Computed values

r2SCAN+D3(BJ) run on Re4S3Se5 [P3m1], on the lattice of W4S3Se5 finished: nearest-neighbor distance averaged over all atoms = 2.445 Å, average distance from the Re site to its 6 nearest neighbors = 2.465 Å
HSE06 run on ScAl2B2N5 [Imm2] finished: calculated energy band gap = 2.95 eV